Relaxed structures from a DFT study of interstitial Li at the P core of the 90° Shockley partial in GaP (F-43m)

They can include metastable forms and reference structures, such as a clean host or a free molecule. Learned potentials proposed many of the starting structures, and made any amorphous part.

The defect in the dipole's cell (Ga288LiP288, charge -1), relaxed in r2SCAN:
577
Lattice="18.8726 -18.9398 0.0166 21.1277 18.9398 -0.0294 0 0 15.4207" pbc="T T T"
Ga 21.844 -15.374 0.013
P 21.748 -13.011 0.011
Ga 17.303 -12.22 0.011
Ga 23.944 -12.183 0.006
P 10.551 -9.869 0.017
P 17.272 -9.856 0.011
P 23.92 -9.834 0.008
Ga 19.503 -9.07 0.011
P 19.536 -6.709 0.015
P 26.158 -6.711 0.013
Ga 28.376 -5.952 0.03
Ga 8.262 -5.874 0.015
Ga 15.094 -5.903 0.005
Ga 21.763 -5.916 0.014
P 21.872 -3.556 0.02
P 28.435 -3.597 0.036
P 8.173 -3.514 0.013
P 15.217 -3.542 0.003
Ga 3.658 -2.751 0.011
Ga 17.487 -2.759 0.011
Ga 24.096 -2.755 0.014
P 17.813 -0.409 0.012
P 24.364 -0.401 0.026
Ga 1.062 0.401 0.013
Ga 7.591 0.396 0.05
Ga 20.041 0.403 0.003
P 27.048 2.717 0.013
P 34.084 2.71 0.004
P 20.328 2.758 0.008
P 13.808 2.888 -0.001
Ga 16 3.606 0.007
Ga 22.572 3.558 0.009
Ga 36.306 3.565 -0.016
P 29.415 5.841 0.024
P 16.071 5.948 0.009
P 22.678 5.921 0.006
Ga 18.276 6.721 0.003
Ga 24.917 6.705 0.011
Ga 31.661 6.672 -0.007
P 11.666 9.06 -0.01
P 18.296 9.073 0.001
P 24.952 9.072 0
Ga 13.876 9.82 0.022
Ga 20.504 9.868 -0.005
Ga 27.187 9.868 0.008
P 20.466 12.228 -0.014
P 27.163 12.237 -0.008
Ga 16.054 12.942 -0.009
Ga 22.679 13.022 -0.015
P 22.571 15.382 -0.026
Ga 18.138 16.146 -0.019
P 3.307 -0.396 0.067
Ga 29.366 3.436 0.078
P 13.854 12.165 0.054
Ga 30.655 -2.894 0.186
Ga 13.379 0.59 0.24
P 31.253 -0.602 0.7
Ga 11.156 0.589 1.299
P 33.319 -0.605 1.628
P 11.766 -3.428 1.792
P 10.548 2.835 1.83
P 16.329 -16.169 1.931
Ga 18.544 -15.366 1.938
P 18.428 -13.008 1.936
P 25.039 -12.977 1.918
Ga 13.906 -12.255 1.937
Ga 20.646 -12.22 1.937
P 13.903 -9.868 1.933
P 20.611 -9.86 1.937
P 27.217 -9.856 1.922
Ga 16.149 -9.07 1.94
Ga 22.826 -9.064 1.938
Ga 29.439 -9.136 1.934
Ga 9.434 -9.029 1.948
P 29.431 -6.805 1.942
P 16.187 -6.698 1.946
P 22.854 -6.708 1.939
P 9.446 -6.632 1.937
Ga 18.434 -5.916 1.944
Ga 25.072 -5.93 1.937
Ga 11.706 -5.815 1.875
P 25.156 -3.57 1.936
P 4.826 -3.525 1.946
Ga 33.752 -2.924 1.918
Ga 20.799 -2.752 1.947
Ga 27.372 -2.808 1.946
Ga 14.117 -2.698 1.911
P 27.632 -0.446 1.886
Ga 23.303 0.414 1.937
Ga 37.805 0.415 1.907
P 4.07 2.767 1.922
P 17.036 2.757 1.935
P 23.668 2.764 1.942
Ga 32.825 3.431 1.919
Ga 25.952 3.536 1.947
Ga 6.239 3.616 1.893
Ga 19.25 3.554 1.939
Ga 12.711 3.674 1.904
P 32.784 5.836 1.913
P 19.357 5.916 1.933
P 26.039 5.908 1.94
P 12.76 6.001 1.929
Ga 8.366 6.747 1.879
Ga 14.977 6.716 1.935
Ga 21.576 6.716 1.933
P 14.985 9.058 1.944
P 21.612 9.08 1.926
P 28.33 9.064 1.933
Ga 17.189 9.841 1.931
Ga 23.836 9.876 1.926
P 17.156 12.192 1.926
P 23.811 12.241 1.917
Ga 19.351 12.998 1.918
Ga 26.039 13.05 1.921
P 19.249 15.356 1.904
Ga 21.438 16.167 1.904
P 21.143 18.53 1.913
Ga 31.629 -6.055 2.025
P 18.553 -3.552 1.953
Ga 7.058 -2.68 1.98
P 14.624 -0.383 1.985
P 21.067 -0.394 1.956
Ga 4.453 0.411 1.98
Ga 16.82 0.394 1.965
P 30.473 2.644 2.043
Ga 28.3 6.67 1.957
P 31.587 -3.719 2.139
P 6.738 -0.324 2.102
Ga 29.812 0.351 2.311
P 11.308 -0.347 3.525
P 36.62 -0.413 3.747
Ga 34.322 0.384 3.671
P 12.808 -6.633 3.836
Ga 10.751 -2.64 3.772
Ga 1.092 0.408 3.848
Ga 26.589 0.374 3.791
P 34.052 2.734 3.817
P 13.737 2.767 3.821
P 7.278 2.892 3.842
Ga 36.299 3.552 3.817
Ga 9.475 3.662 3.775
P 9.464 6 3.801
Ga 31.67 6.677 3.849
P 20.462 12.213 3.845
P 27.217 12.295 3.843
Ga 22.673 13.01 3.844
P 22.561 15.37 3.833
Ga 18.132 16.169 3.815
P 19.652 -16.172 3.865
Ga 21.856 -15.373 3.87
P 15.066 -13.023 3.858
P 21.745 -13.017 3.865
Ga 17.3 -12.227 3.862
Ga 23.949 -12.224 3.86
P 10.554 -9.865 3.87
P 17.275 -9.863 3.863
P 23.907 -9.872 3.863
Ga 19.506 -9.074 3.864
Ga 26.116 -9.106 3.855
Ga 12.788 -9.026 3.854
P 26.114 -6.768 3.864
P 19.544 -6.712 3.866
Ga 28.336 -6.084 3.867
Ga 15.075 -5.873 3.872
Ga 21.77 -5.914 3.865
Ga 8.335 -5.769 3.871
P 28.319 -3.766 3.858
P 21.885 -3.554 3.867
P 34.85 -3.625 3.858
P 15.168 -3.504 3.884
P 8.356 -3.356 3.875
Ga 3.64 -2.761 3.865
Ga 24.111 -2.762 3.863
Ga 17.458 -2.741 3.88
P 3.314 -0.402 3.867
P 17.791 -0.391 3.939
P 24.369 -0.404 3.857
Ga 13.517 0.388 3.895
Ga 20.034 0.406 3.906
P 27.06 2.715 3.888
P 20.332 2.763 3.87
Ga 15.947 3.541 3.857
Ga 22.572 3.567 3.866
P 16.043 5.901 3.86
P 22.686 5.932 3.862
P 29.418 5.857 3.907
Ga 11.67 6.747 3.856
Ga 18.255 6.691 3.86
Ga 24.926 6.724 3.861
P 18.286 9.048 3.855
P 11.664 9.081 3.862
P 24.971 9.097 3.853
Ga 13.886 9.8 3.879
Ga 20.495 9.853 3.854
Ga 27.213 9.906 3.852
P 13.873 12.133 3.908
Ga 16.052 12.958 3.855
Ga 29.389 3.463 3.964
Ga 30.442 -2.927 4.066
Ga 7.728 0.586 4.102
P 29.866 -0.618 4.593
Ga 9.944 0.581 5.17
P 27.817 -0.598 5.549
P 33.456 -0.465 5.63
Ga 37.737 0.4 5.694
P 10.517 2.828 5.687
Ga 8.37 6.74 5.745
P 19.242 15.37 5.748
P 21.127 18.542 5.731
P 16.302 -16.177 5.777
Ga 18.527 -15.379 5.789
P 18.418 -13.017 5.792
P 25.038 -12.976 5.801
Ga 13.944 -12.213 5.786
Ga 20.639 -12.228 5.794
P 20.605 -9.866 5.794
P 27.219 -9.856 5.784
P 13.923 -9.84 5.778
Ga 16.166 -9.058 5.789
Ga 22.82 -9.072 5.789
Ga 29.434 -9.113 5.808
Ga 9.435 -9.027 5.796
P 29.429 -6.777 5.816
P 16.204 -6.694 5.787
P 22.845 -6.717 5.795
P 9.445 -6.632 5.797
Ga 31.64 -6.053 5.844
Ga 25.063 -5.954 5.794
Ga 18.45 -5.912 5.794
Ga 11.703 -5.816 5.782
P 4.803 -3.552 5.785
P 18.576 -3.553 5.793
P 25.134 -3.6 5.798
P 11.753 -3.426 5.783
Ga 27.348 -2.907 5.775
Ga 20.823 -2.752 5.798
Ga 33.737 -2.833 5.763
Ga 7.02 -2.695 5.785
Ga 14.073 -2.676 5.833
P 21.137 -0.398 5.809
Ga 4.3 0.403 5.825
Ga 23.37 0.416 5.799
P 4.064 2.771 5.786
P 17.013 2.757 5.795
P 23.671 2.77 5.796
Ga 19.24 3.548 5.794
Ga 32.919 3.54 5.784
Ga 6.243 3.617 5.792
Ga 12.719 3.58 5.756
Ga 25.937 3.551 5.787
P 12.748 5.935 5.771
P 19.351 5.912 5.791
P 26.037 5.92 5.791
P 32.84 5.91 5.771
Ga 14.962 6.686 5.789
Ga 21.573 6.71 5.788
Ga 28.288 6.709 5.804
P 14.983 9.03 5.799
P 21.609 9.072 5.783
P 28.324 9.089 5.786
Ga 17.186 9.826 5.781
Ga 23.835 9.863 5.782
P 17.16 12.178 5.772
P 23.804 12.227 5.772
Ga 19.349 13.006 5.767
Ga 26.029 13.03 5.767
Ga 21.434 16.178 5.755
P 31.612 -3.714 5.902
P 6.484 -0.38 5.861
Ga 16.656 0.405 5.855
P 30.685 2.701 5.887
P 14.365 -0.323 5.955
Ga 31.312 0.397 6.123
P 9.793 -0.37 7.377
Ga 34.537 0.355 7.54
Ga 10.398 -2.663 7.621
P 36.749 -0.422 7.65
Ga 26.842 0.383 7.65
Ga 9.49 3.633 7.631
P 19.639 -16.174 7.72
Ga 21.844 -15.374 7.724
P 15.071 -13.014 7.717
P 21.747 -13.01 7.722
Ga 17.303 -12.22 7.722
Ga 23.944 -12.183 7.717
P 10.557 -9.853 7.726
P 17.276 -9.854 7.721
P 23.92 -9.833 7.719
Ga 19.508 -9.067 7.723
Ga 26.137 -9.062 7.711
Ga 12.8 -9.047 7.71
P 12.838 -6.67 7.69
P 19.545 -6.703 7.726
P 26.159 -6.709 7.724
Ga 28.378 -5.953 7.742
Ga 8.262 -5.873 7.727
Ga 15.098 -5.898 7.717
Ga 21.776 -5.91 7.726
P 28.438 -3.589 7.738
P 34.843 -3.648 7.678
P 8.174 -3.513 7.726
P 15.222 -3.538 7.714
P 21.899 -3.546 7.728
Ga 3.657 -2.751 7.723
Ga 17.492 -2.754 7.723
Ga 24.134 -2.753 7.729
P 17.821 -0.405 7.724
P 24.533 -0.404 7.661
Ga 1.056 0.401 7.723
Ga 20.053 0.404 7.717
P 27.109 2.735 7.682
P 34.079 2.706 7.69
P 7.33 2.78 7.699
P 20.332 2.76 7.722
P 13.806 2.89 7.711
Ga 15.998 3.61 7.722
Ga 22.576 3.561 7.724
Ga 36.301 3.56 7.69
P 22.68 5.923 7.719
P 29.426 5.881 7.72
P 9.458 5.975 7.668
P 16.069 5.951 7.723
Ga 11.668 6.72 7.697
Ga 18.274 6.724 7.717
Ga 24.922 6.7 7.723
Ga 31.676 6.693 7.699
P 11.663 9.059 7.711
P 18.294 9.076 7.715
P 24.954 9.069 7.714
Ga 13.881 9.795 7.725
Ga 20.503 9.87 7.708
Ga 27.187 9.87 7.715
P 13.864 12.132 7.746
P 20.465 12.23 7.699
P 27.163 12.239 7.703
Ga 16.051 12.944 7.691
Ga 22.679 13.023 7.698
P 22.57 15.383 7.686
Ga 18.13 16.15 7.676
P 3.302 -0.397 7.778
Ga 7.592 0.396 7.763
Ga 29.411 3.496 7.753
Ga 30.67 -2.916 7.886
Ga 13.375 0.592 7.954
P 31.289 -0.614 8.291
Ga 11.155 0.59 9.013
P 33.328 -0.607 9.305
P 11.767 -3.426 9.503
P 10.546 2.836 9.543
P 16.319 -16.173 9.638
Ga 18.536 -15.369 9.648
P 18.426 -13.01 9.648
P 25.039 -12.975 9.63
Ga 13.912 -12.252 9.646
Ga 20.645 -12.219 9.649
P 13.908 -9.865 9.643
P 20.615 -9.858 9.648
P 27.214 -9.85 9.636
P 9.448 -6.629 9.649
Ga 11.707 -5.812 9.586
Ga 33.749 -2.927 9.612
Ga 14.118 -2.696 9.621
P 21.133 -0.394 9.637
Ga 23.403 0.402 9.601
Ga 37.761 0.406 9.599
P 4.069 2.768 9.634
P 17.037 2.76 9.647
P 23.701 2.757 9.641
Ga 32.831 3.433 9.612
Ga 25.992 3.502 9.648
Ga 6.239 3.618 9.604
Ga 19.251 3.557 9.65
Ga 12.71 3.675 9.617
P 32.794 5.84 9.617
P 19.357 5.918 9.644
P 26.055 5.886 9.645
P 12.759 6.002 9.642
Ga 14.976 6.719 9.65
Ga 21.576 6.717 9.645
Ga 8.365 6.751 9.592
P 21.611 9.081 9.638
P 28.331 9.074 9.642
Ga 17.184 9.847 9.642
Ga 23.837 9.875 9.637
P 17.148 12.2 9.634
P 23.81 12.241 9.629
Ga 19.344 13.004 9.626
Ga 26.038 13.049 9.633
P 19.236 15.362 9.609
Ga 21.427 16.171 9.61
P 21.114 18.532 9.611
Ga 16.153 -9.067 9.651
Ga 22.83 -9.058 9.65
Ga 29.431 -9.12 9.652
Ga 9.439 -9.026 9.659
P 29.424 -6.785 9.665
P 16.193 -6.695 9.656
P 22.864 -6.701 9.652
Ga 31.641 -6.093 9.707
Ga 18.442 -5.912 9.654
Ga 25.083 -5.917 9.653
P 25.187 -3.556 9.656
P 4.824 -3.526 9.658
P 18.568 -3.548 9.66
Ga 27.412 -2.791 9.675
Ga 7.056 -2.68 9.691
Ga 20.819 -2.748 9.653
P 14.625 -0.381 9.695
P 27.709 -0.43 9.653
Ga 4.449 0.411 9.691
Ga 16.821 0.397 9.673
P 30.484 2.684 9.706
Ga 28.302 6.685 9.654
P 14.983 9.059 9.66
P 31.615 -3.784 9.801
P 6.735 -0.324 9.813
Ga 29.925 0.36 9.89
P 11.308 -0.348 11.237
Ga 34.279 0.35 11.39
P 12.81 -6.632 11.546
Ga 10.751 -2.64 11.483
P 36.612 -0.412 11.464
Ga 1.074 0.406 11.549
P 34.034 2.711 11.519
P 13.737 2.767 11.531
Ga 36.283 3.536 11.528
Ga 9.474 3.665 11.486
P 9.464 6.004 11.512
P 22.553 15.372 11.54
Ga 18.125 16.175 11.526
P 19.648 -16.171 11.574
Ga 21.854 -15.37 11.58
P 15.06 -13.034 11.569
P 21.748 -13.012 11.576
Ga 17.295 -12.233 11.573
Ga 23.952 -12.213 11.571
P 10.559 -9.863 11.581
P 17.274 -9.867 11.574
P 23.918 -9.858 11.575
Ga 19.505 -9.076 11.575
Ga 26.127 -9.076 11.568
Ga 12.793 -9.024 11.564
P 19.545 -6.713 11.576
P 26.14 -6.731 11.581
Ga 28.354 -5.986 11.591
Ga 15.077 -5.872 11.581
Ga 21.772 -5.914 11.578
Ga 8.335 -5.77 11.583
P 28.384 -3.651 11.609
P 21.892 -3.555 11.578
P 34.841 -3.614 11.569
P 15.172 -3.503 11.591
P 8.355 -3.357 11.586
Ga 3.633 -2.761 11.574
Ga 24.124 -2.768 11.588
Ga 17.463 -2.74 11.584
P 3.301 -0.402 11.573
P 17.81 -0.392 11.633
P 24.373 -0.412 11.563
Ga 26.611 0.3 11.637
Ga 13.518 0.388 11.604
Ga 20.062 0.402 11.587
P 27.091 2.694 11.614
P 20.343 2.76 11.572
P 7.278 2.894 11.552
Ga 15.946 3.544 11.568
Ga 29.415 3.542 11.627
Ga 22.588 3.555 11.569
P 16.042 5.905 11.575
P 22.692 5.923 11.566
P 29.426 5.9 11.615
Ga 18.254 6.695 11.57
Ga 24.933 6.712 11.566
Ga 31.691 6.68 11.558
Ga 11.668 6.754 11.566
P 11.663 9.088 11.572
P 18.283 9.053 11.565
P 24.974 9.089 11.56
Ga 13.885 9.81 11.596
Ga 20.492 9.856 11.564
Ga 27.213 9.903 11.566
P 13.867 12.143 11.623
P 20.456 12.217 11.554
P 27.217 12.292 11.555
Ga 16.045 12.97 11.565
Ga 22.668 13.013 11.552
Ga 30.556 -2.855 11.702
P 30.951 -0.588 11.72
Ga 7.728 0.587 11.812
Li 29.176 0.945 12.525
Ga 9.944 0.582 12.879
Ga 37.735 0.394 13.408
P 10.518 2.829 13.396
P 21.128 18.543 13.445
P 16.295 -16.182 13.49
Ga 18.521 -15.382 13.499
P 18.417 -13.019 13.503
P 25.04 -12.972 13.511
Ga 13.936 -12.228 13.497
Ga 20.638 -12.228 13.504
P 13.918 -9.851 13.489
P 20.605 -9.867 13.505
P 27.223 -9.847 13.493
Ga 16.161 -9.065 13.499
Ga 22.82 -9.068 13.5
Ga 29.435 -9.094 13.514
Ga 9.436 -9.032 13.509
P 29.434 -6.756 13.524
P 16.2 -6.699 13.496
P 22.847 -6.714 13.508
P 9.446 -6.636 13.508
Ga 18.445 -5.917 13.502
Ga 25.064 -5.935 13.509
Ga 11.703 -5.818 13.493
P 4.801 -3.553 13.493
P 18.569 -3.557 13.5
P 25.151 -3.589 13.523
P 11.754 -3.427 13.492
Ga 20.816 -2.756 13.504
Ga 27.355 -2.797 13.525
Ga 33.756 -2.827 13.501
Ga 7.018 -2.695 13.494
Ga 14.075 -2.677 13.54
P 27.696 -0.516 13.546
P 33.597 -0.457 13.462
P 21.118 -0.403 13.509
Ga 4.295 0.403 13.53
Ga 23.345 0.41 13.505
P 4.064 2.772 13.495
P 17.017 2.755 13.501
P 23.676 2.763 13.503
Ga 19.245 3.544 13.496
Ga 25.948 3.546 13.513
Ga 32.924 3.5 13.492
Ga 6.242 3.62 13.501
Ga 12.72 3.581 13.465
P 12.749 5.936 13.479
P 19.353 5.909 13.496
P 26.036 5.916 13.501
P 32.83 5.881 13.487
Ga 8.371 6.747 13.454
Ga 14.96 6.695 13.503
Ga 21.576 6.705 13.493
Ga 28.284 6.7 13.535
P 14.978 9.043 13.518
P 21.609 9.07 13.489
P 28.325 9.083 13.501
Ga 17.183 9.832 13.492
Ga 23.834 9.861 13.487
P 17.154 12.183 13.483
P 23.802 12.226 13.478
Ga 19.344 13.009 13.479
Ga 26.028 13.029 13.477
P 19.235 15.371 13.46
Ga 21.429 16.178 13.466
Ga 31.64 -6.013 13.563
P 31.615 -3.676 13.617
P 6.481 -0.38 13.568
Ga 16.667 0.403 13.554
P 30.662 2.671 13.616
P 14.373 -0.325 13.66
Ga 31.398 0.317 13.836
P 9.792 -0.371 15.085
Ga 10.398 -2.664 15.33
Ga 34.616 0.38 15.344
Ga 9.491 3.634 15.339
P 19.64 -16.174 15.429
P 15.07 -13.012 15.43
Ga 12.794 -9.056 15.419
Ga 26.137 -9.062 15.421
P 12.834 -6.677 15.4
P 34.851 -3.654 15.41
P 36.803 -0.423 15.399
Ga 26.608 0.367 15.359
P 7.331 2.781 15.407
P 9.46 5.976 15.375
Ga 11.671 6.721 15.402
